DFT results

| Compound | Symmetry | System | Theory | Result |
|---|---|---|---|---|
| Au₂As | Fd3̄m, No. 227 | - | HSE06+D3(BJ) | theoretical electronic band gap 0.00 eV |
| SiGe7 | P-43m | +2% biaxial strain in the (110) plane, other dimensions held | GFN1-xTB (tight binding) | total energy per atom referenced to zero strain 8.946 meV per atom; mean in-plane normal stress in the tension-positive convention 2.829 GPa |